With r2SCAN with half a core hole, we obtain for an O atom (neighbours Ga at 1.84 Å (which has 4 O), Ga at 1.84 Å (4 O), Zn at 2.03 Å (4 O); 3.77 Å from the defect) at an O vacancy (charge 0; the missing O was bonded to 1 In and 2 Ga; nearest metals Ga at 1.9 Å, In at 2.2 Å, Ga at 3.0 Å, In at 3.0 Å and Zn at 3.5 Å) in amorphous InGaZnO4 (remark: such values missed their lab check; a learned potential made the glass; includes a lasting rearrangement of the glass) an O K-edge absorption onset shift relative to the same atom without the defect of -0.25 eV and a shift in the center of gravity of the O K-edge absorption relative to the same atom without the defect of 0.02 eV.
Calculations on a hydroxyl's O at interstitial H (charge +1) in non-crystalline In2O3 with r2SCAN with a full core hole (remark: such values missed their lab check; a learned potential made the glass; some sites aren't minima in HSE06; some sites include a lasting rearrangement of the glass) yield a mean shift of the O K-edge absorption onset relative to the same atom in the defect-free structure (16 sites) of 2.07 eV, a lowest value over 16 sites of the oxygen K-edge X-ray absorption onset shift, referenced to the same atom without the defect of 1.42 eV, a shift of the O K-edge absorption threshold with respect to the same atom in the absence of the defect, maximum across 16 sites of 2.52 eV, a standard deviation (1σ) of the O K-edge absorption onset shift over 16 sites of 0.29 eV, a shift of the onset of the O K-edge absorption (relative to the same atom without the defect, mean over the 4 sites where it's bonded to 2 In) of 1.88 eV and a shift of the onset of the O K-edge absorption (relative to the same atom without the defect, mean over the 11 sites where it's bonded to 3 In) of 2.13 eV.
With r2SCAN with a full core hole, we obtain for an O atom (neighbours In at 2.05 Å (which has 4 O), In at 2.07 Å (6 O), In at 2.10 Å (5 O); 2.6 Å from the defect) at an O vacancy (charge 0; the missing O was bonded to 1 In, 1 Ga and 1 Zn; nearest metals Ga at 1.5 Å, Zn at 1.6 Å, In at 2.1 Å, In at 3.2 Å and In at 3.4 Å) in amorphous In-Ga-Zn oxide (In:Ga:Zn = 4:2:3) (remark: such values missed their lab check; a learned potential made the glass) an O K-edge absorption onset shift relative to the same atom without the defect of -0.29 eV and a shift in the center of gravity of the O K-edge absorption relative to the same atom without the defect of -0.21 eV.
With r2SCAN with a full core hole, we obtain for an O atom (neighbours Zn at 1.93 Å (which has 4 O), Zn at 1.98 Å (4 O), Zn at 2.05 Å (4 O), In at 2.22 Å (6 O); 2.14 Å from the defect) at an O vacancy (charge +2; the missing O was bonded to 3 In and 1 Zn; nearest metals Zn at 1.7 Å, In at 2.6 Å, In at 2.7 Å, In at 2.8 Å and Zn at 3.2 Å) in amorphous ternary oxide containing indium and zinc in a mole ratio of 1 to 3 (remark: such values missed their lab check; a learned potential made the glass; includes a lasting rearrangement of the glass) an O K-edge absorption onset shift relative to the same atom without the defect of -0.22 eV and a shift in the center of gravity of the O K-edge absorption relative to the same atom without the defect of 0.33 eV.
With r2SCAN with a full core hole, we obtain for an O atom (of a hydroxyl; neighbours Ga at 2.05 Å (which has 5 O), Zn at 2.12 Å (5 O), In at 2.22 Å (5 O); H at 0.984 Å; 0.98 Å from the defect) at interstitial H (charge +1; as a hydroxyl; nearest metals Zn at 2.6 Å, Ga at 2.7 Å, Zn at 2.8 Å, Zn at 2.8 Å and In at 2.9 Å) in amorphous In-Ga-Zn oxide (In:Ga:Zn = 5:1:6) (remark: such values missed their lab check; a learned potential made the glass) an O K-edge absorption onset shift relative to the same atom without the defect of 2.51 eV and a shift in the center of gravity of the O K-edge absorption relative to the same atom without the defect of 0.92 eV.
Calculations on an O atom (neighbours Ga at 1.88 Å (which has 3 O), Zn at 1.96 Å (4 O), In at 2.24 Å (5 O), Zn at 2.31 Å (4 O); 2.24 Å from the defect) at an O vacancy (charge 0; the missing O was bonded to 2 In, 1 Ga and 1 Zn; nearest metals Ga at 1.5 Å, In at 1.9 Å, Zn at 2.0 Å, In at 2.6 Å and Ga at 3.0 Å) in amorphous oxide with a metal composition of In:Ga:Zn = 3:1:2 with r2SCAN with a full core hole (remark: such values missed their lab check; a learned potential made the glass) yield an O K-edge absorption onset shift relative to the same atom without the defect of -0.15 eV and a shift in the center of gravity of the O K-edge absorption relative to the same atom without the defect of -0.43 eV.
Calculations on an O atom (neighbours Ga at 1.85 Å (which has 4 O), Ga at 1.85 Å (4 O), Zn at 1.89 Å (3 O); 2.84 Å from the defect) at an O vacancy (charge 0; the missing O was bonded to 2 Ga and 1 Zn; nearest metals Ga at 1.5 Å, Ga at 1.8 Å, Zn at 2.7 Å, Ga at 3.4 Å and Zn at 3.5 Å) in amorphous oxide with a metal composition of In:Ga:Zn = 1:3:2 with r2SCAN with a full core hole (remark: such values missed their lab check; a learned potential made the glass) yield an O K-edge absorption onset shift relative to the same atom without the defect of 0.40 eV and a shift in the center of gravity of the O K-edge absorption relative to the same atom without the defect of 0.12 eV.
With r2SCAN with a full core hole, we obtain for an O atom (of a hydroxyl; neighbours Zn at 1.99 Å (which has 5 O), Ga at 2.07 Å (5 O), In at 2.24 Å (6 O); H at 1.025 Å; 1.03 Å from the defect) at interstitial H (charge +1; as a hydroxyl; nearest metals Zn at 2.3 Å, In at 2.6 Å, Ga at 2.7 Å, In at 2.7 Å and In at 2.9 Å) in amorphous oxide with a metal composition of In:Ga:Zn = 4:1:1 (remark: such values missed their lab check; a learned potential made the glass; includes a lasting rearrangement of the glass) an O K-edge absorption onset shift relative to the same atom without the defect of 1.11 eV and a shift in the center of gravity of the O K-edge absorption relative to the same atom without the defect of 0.72 eV.
With r2SCAN with a full core hole, we obtain for an O atom (of a hydroxyl; neighbours Zn at 2.04 Å (which has 5 O), Zn at 2.05 Å (4 O), In at 2.14 Å (5 O); H at 0.991 Å; 0.99 Å from the defect) at interstitial H (charge +1; as a hydroxyl; nearest metals In at 2.5 Å, Zn at 2.5 Å, Zn at 2.5 Å, Zn at 2.7 Å and In at 2.8 Å) in amorphous oxide with a metal composition of In:Ga:Zn = 1:1:4 (remark: such values missed their lab check; a learned potential made the glass; includes a lasting rearrangement of the glass) an O K-edge absorption onset shift relative to the same atom without the defect of 1.89 eV and a shift in the center of gravity of the O K-edge absorption relative to the same atom without the defect of 0.98 eV.
With LAK with a full core hole on r2SCAN geometries, we obtain for an O atom (neighbours In at 2.04 Å (which has 5 O), In at 2.04 Å (5 O), In at 2.13 Å (6 O); 2.35 Å from the defect) at an O vacancy (charge +2; the missing O was bonded to 3 In and 1 Zn; nearest metals In at 2.3 Å, In at 2.7 Å, Zn at 2.7 Å, In at 2.8 Å and In at 3.4 Å) in amorphous oxide with a metal composition of In:Ga:Zn = 5:1:3 (remark: such values missed their lab check; a learned potential made the glass; includes a lasting rearrangement of the glass) an O K-edge absorption onset shift relative to the same atom without the defect of -0.44 eV and a shift in the center of gravity of the O K-edge absorption relative to the same atom without the defect of 0.30 eV.
With r2SCAN with a full core hole, we obtain for an O atom (neighbours Zn at 1.97 Å (which has 4 O), In at 2.13 Å (6 O), Zn at 2.13 Å (4 O), In at 2.15 Å (5 O); 2.89 Å from the defect) at an O vacancy (charge +2; the missing O was bonded to 2 Ga and 1 Zn; nearest metals Zn at 2.1 Å, Ga at 2.3 Å, Ga at 2.8 Å, Zn at 3.1 Å and In at 3.1 Å) in amorphous oxide with a metal composition of In:Ga:Zn = 2:1:2 (remark: such values missed their lab check; a learned potential made the glass) an O K-edge absorption onset shift relative to the same atom without the defect of -0.18 eV and a shift in the center of gravity of the O K-edge absorption relative to the same atom without the defect of 0.20 eV.
With r2SCAN with a full core hole, we obtain for an O atom (of a hydroxyl; neighbours In at 2.13 Å (which has 6 O), In at 2.25 Å (6 O), In at 2.34 Å (6 O); H at 1.008 Å; 1.01 Å from the defect) at interstitial H (charge +1; as a hydroxyl; nearest metals Zn at 2.2 Å, In at 2.6 Å, In at 2.7 Å, In at 2.8 Å and In at 2.9 Å) in amorphous oxide with a metal composition of In:Ga:Zn = 10:1:1 (remark: such values missed their lab check; a learned potential made the glass) an O K-edge absorption onset shift relative to the same atom without the defect of 1.90 eV and a shift in the center of gravity of the O K-edge absorption relative to the same atom without the defect of 1.30 eV.